Computed values

* amorphous Al–Ti–O (25 at.% Al, 12.5 at.% Ti and 62.5 at.% O): r2SCAN+rVV10 (remark: a learned potential made the glass) mass per unit volume 3.47 g/cc
* amorphous Zn30Ga29In22Zr19 oxide: r2SCAN+rVV10 (remark: a learned potential made the glass) mass per unit volume 5.64 g/cc
* amorphous Si0.71Al0.23B0.06O1.855: r2SCAN+rVV10 (remark: a learned potential made the glass) density (d) 2.312 g/cc, Young's modulus 72.174 GPa, cation coordination number (mean) 3.995, mean bond distance 1.642 angstrom, energy of formation -2.960 eV atom⁻¹
* amorphous Al0.85Mg0.09Hf0.06O1.48: r2SCAN+rVV10 (remark: a learned potential made the glass) density (d) 3.633 g/cc, Young's modulus 146.147 GPa, cation coordination number (mean) 4.638, mean bond distance 1.846 angstrom, energy of formation -3.236 eV atom⁻¹
* amorphous Sn0.62Ge0.16In0.11Zn0.11O1.835: r2SCAN+rVV10 (remark: a learned potential made the glass) mass per unit volume 6.17 g/cc
* amorphous La0.49Al0.28Zr0.23O1.615: r2SCAN+rVV10 (remark: a learned potential made the glass) density (d) 5.415 g/cc, Young's modulus 98.151 GPa, cation coordination number (mean) 6.043, mean bond distance 2.268 angstrom, energy of formation -3.603 eV atom⁻¹
* amorphous Ta0.58Nb0.42O2.5: r2SCAN+rVV10 (remark: a learned potential made the glass) density (d) 5.801 g/cc, Young's modulus 73.649 GPa, cation coordination number (mean) 5.482, mean bond distance 1.947 angstrom, energy of formation -2.935 eV atom⁻¹
* amorphous Al0.58Si0.36Zr0.06O1.71: r2SCAN+rVV10 (remark: a learned potential made the glass) density (d) 2.995 g/cc, Young's modulus 119.258 GPa, cation coordination number (mean) 4.451, mean bond distance 1.776 angstrom, energy of formation -3.115 eV atom⁻¹